crystal  space group  theory  remark  result
HfTi₂Te₆  P3̄1m  HISS  -  near-Fermi-level density of states (DOS, window half-width ≈ 0.2 eV) 0.177 states/eV per atom
LaAuO₂  P6₃/mmc  r2SCAN meta-GGA  -  density ρ 7.875 g/cc; mean distance to the closest neighbouring atom 2.112 angstrom; lattice constant a 3.882 angstrom; unit-cell edge length c 11.89 angstrom; average of the 2 shortest interatomic distances from the Au site 2.001 angstrom
Cu₂TiP₂  P3̄m1  WC  -  near-Fermi-level density of states (DOS, window half-width ≈ 0.2 eV) 0.206 states/eV per atom
Ta₂V₃Ni  R3̄m  HSE06 hybrid DFT  without LO-TO splitting  highest phonon wavenumber at q = 0 (without LO–TO splitting) 359 cm^-1
Sr₂Ag₂SeTeF₂  P4mm  PBE0  without LO-TO splitting  highest phonon wavenumber at q = 0 (without LO–TO splitting) 269 cm^-1
Hf₃Sn  Pm3̄m  SevenNet-l3i5 (machine-learned potential)  -  atomic volume 22 Å3/atom
GaB₂P₃  P3m1  r2SCAN meta-GGA  without LO-TO splitting  highest phonon wavenumber at q = 0 (without LO–TO splitting) 766 cm^-1
AlRhF₆  R3̄  r2SCAN meta-GGA  -  atomic volume 11 Å3/atom